Computed values

the reaction Mo(C6H6)2* → Mo(cyclo[CCHCHCHCHCH])(C6H6)* + H* on Mo(110) precovered with 11.4 H per nm², 1.75 nm² cell by RPBE//rev-vdW-DF2 (remark: the barrier may be too high, as the path starts above the reactants' lowest state) => energy of the transition state less that on the clean surface, both relative to the gas 0.26 eV
reaction Ru(EtCp)2* + O* → Ru(EtCp)* + cyclo[C(CH2CH3)(O)CHCHCHCH]* on Ru(0001) precovered with 5.0 O per nm², 1.59 nm² cell by rev-vdW-DF2 (remark: this method missed its lab check on clean surfaces' barriers; the clean surface's value is doubtful; DFT didn't follow the whole path; the clean surface's cell may differ in width; it binds differently on the clean surface) => energy of the transition state less that on the clean surface, both relative to the gas 1.58 eV
O2* → 2 O* on acac-precovered Rh(111) (1.9 acac/nm²), 1.57 nm² cell, acac: acetylacetonate by RPBE//rev-vdW-DF2 (remark: the clean surface's value is doubtful; the clean surface's cell may differ in width) => energy of the transition state less that on the clean surface, both relative to the gas 0.00 eV
H2* dissociation to 2 H* on Si-terminated tetragonal MoSi2(112) in the presence of preadsorbed hydrogen (9.7 atoms/nm²), 1.24 nm² cell by r2SCAN+rVV10//rev-vdW-DF2 (remark: the same calculation in rev-vdW-DF2 missed its lab check on clean surfaces' barriers; the barrier may be too high, as the path starts above the reactants' lowest state; the surface itself rearranges; the layer rearranges into a higher form than its reference, and a lower one may exist; DFT didn't follow the whole path; it binds differently on the clean surface) => energy of the transition state less that on the clean surface, both relative to the gas 0.69 eV